First-principles data

## hydroxylated monoclinic ZrO<sub>2</sub>(-111) surface (4.5 bridging OH/nm²), surface O atom (bonded to Zr, and to Ti of the adsorbate; 0.8 Å above the adsorbate-free surface's top heavy atom) beside the adsorbed product of the step O-H* + TiCl4 → O-TiCl3* + HCl, surface coverage 0.75 nm⁻²
PBEsol ΔSCF on r²SCAN+rVV10 geometries results
remark: its lab check passed, but had no case like this; the product may have lower forms
O 1s BE (vs. E<sub>vac</sub> of the adsorbate-free surface, one-point calibration to experiment): 535.02 eV
O 1s binding energy shift relative to the substrate peak: 0.19 eV

## gaseous ScCp2(SiH3), name: bis(cyclopentadienyl)(silyl)scandium
binary-encounter-Bethe (BEB) theory on Hartree-Fock orbitals with an ωB97M-V threshold results
remark: not checked against measurements
peak electron-impact TICS: 29.3 Å²
position of the maximum in the electron ionisation cross-section: 70 eV